Simulation summary

PVO₄ (I4̄), (100) slab, 7.9 Å film by PBE → total magnetic moment per atom 0.33 μB/atom
In₂SeS (R3m), 2D slab, 1 layer by LDA (remark: doubtful: it includes the strain energy of another functional's geometry) → ΔH_f -0.51 eV/atom
cubic zinc monoselenide, (110) slab, 7.9 Å film by HSE06 → calculated band-gap energy 3.14 eV; vs measured: bulk ZnSe (zincblende, F-43m): band gap 2.82 eV (0 K)
L12 ThRh₃, neutral Th antisite on the Rh site (Th_Rh), 32-atom cell, Th-rich by r2SCAN+D3(BJ) (remark: doubtful) → E_f -0.13 eV
TiCo (P4/mmm) by RPBE → density of states within about 0.4 eV of the Fermi energy 0.894 states/eV per atom, spin polarization near the Fermi level 38.00 %, largest local magnetic moment (spin contribution) 1.023 Bohr magnetons
InGaBi2 (P-4m2), (001) surface, 4.8 Å film by PET-OMat-S (machine-learned potential) → surface energy σ 0.17 J/m2
In₃Sr (P6₃/mmc), (0001) slab, 5.0 Å film by PBE (remark: doubtful: it includes the strain energy of another functional's geometry) → surface energy σ 0.45 J/m2
Cu₆Zn (C2/m), (100) slab, 10.3 Å film by PBEsol → ⟨d_NN⟩ 2.494 Å, separation of the film's two opposite outermost atomic planes 9.283 Å, smallest interatomic separation 2.465 Å